DFT results

Crystal	Space group	Case	Method	Remark	Result
HfTiZrPd	P4mm	-	DFT (PBEsol)	-	elastic constant C13 114.0 GPa; elastic constant C33 144.9 GPa; elastic constant C44 79.79 GPa; Drude plasma energy (mean over directions) 3.985 eV; Drude plasma energy (in the basal plane) 4.219 eV; resistivity times mean free path, ρλ (mean over directions) 11.75 10⁻¹⁶ Ω m²
TaTiC2	P-6m2	-	SOGGA	-	volume 10.6 Å³/atom
trigonal BrH3Sr2	P-3m1, #164	-	r2SCAN+D3(BJ)	-	mean electronic relative permittivity 3.930; long-wavelength refractive index (mean over directions) 1.982; birefringence (extraordinary less ordinary index) -0.076
tetragonal Ga5In3Sb8	I-4m2, #119	-	DFT-LDA	-	longitudinal speed of sound in a polycrystal 3.870 km/s; transverse speed of sound in a polycrystal 2.142 km/s; elastic Debye temperature 228.6 K
hexagonal MgRhSi	P-62m, #189	cell parameters taken from MgRhGa	DFT (PBEsol)	-	density of states within about 0.2 eV of the Fermi level 0.385 states/eV per atom
rhombohedral H6Na3V	R-3, #148	-	PET-OMat-S (machine-learned potential)	without LO-TO splitting	highest zone-center phonon frequency 1544 cm-1
hexagonal GeHf2N	P6_3/mmc, #194	-	DFT (PBEsol)	-	phonon-limited resistivity at 300 K 15.7 μΩ cm
tetragonal SrRuO3 (SRO)	I4/mcm, #140	ε_biax = -1% in the (110) plane	DFT (PBEsol)	without LO-TO splitting	highest zone-center phonon frequency 704 cm-1